Computed values

trigonal Hf1 N1 Zr1 (P3m1); DFT (r2SCAN); elastic constant (C11) 328 GPa; elastic constant (C12) 50.7 GPa; elastic constant (C13) 94.3 GPa; elastic constant (C33) 342 GPa; elastic constant (C44) 53.4 GPa; elastic constant (C14) 40.4 GPa
Ti2CoAs (P21/m); DFT (r2SCAN); elastic constant (C46) 8.0 GPa
Bi3SbTe2 (C2/c); r²SCAN+rVV10 (remark: elastically unstable); elastic constant (C46) 23.4 GPa
orthorhombic Lu7 O12 Y1 (I2$_{1}$2$_{1}$2$_{1}$); DFT (r2SCAN); elastic constant (C44) 81.3 GPa; elastic constant (C55) 81.9 GPa; elastic constant (C66) 82.5 GPa